Al₂GeSb₂SnTe₈ in Pm
functional: rev-vdW-DF2
volume: 29.7 Å³/atom

O₁₀P₂TaV in P4mm
functional: PET-OMat-S (machine-learned potential)
volume: 12.1 Å³/atom

AlIn₃P₂Sb₂ in P3m1, -1% equibiaxial strain in (101̄0)
functional: PET-OMAD-S (machine-learned potential)
volume: 28.0 Å³/atom

intermetallic BaAuAg in C2/m, uniaxial [100] strain of -2.25%
functional: MACE-MPA-0 (machine-learned potential)
volume: 29.7 Å³/atom